Within rVV10, neutral antisite S on the Mo sublattice (site 2 of 3) in hexagonal Mo2STe3 (P-6m2, No. 187) (36-atom supercell) (remark: doubtful: the moment doesn't fit the electron count, so bands are partly filled on this k-mesh) is found to have a total magnetization of the cell of 0.596 μ_B and a maximum site-projected spin moment of 0.141 μ_B.
Within optB88-vdW, Ba incorporated on the La sublattice in cubic PdLaSi (P2_13, No. 198) (dopant: Ba, 25%) (remark: doubtful: the average over energy may be far from the value at the Fermi level itself, and can even change the other way) is found to have a DOS near EF (about ±0.4 eV) of 0.570 states/eV per atom.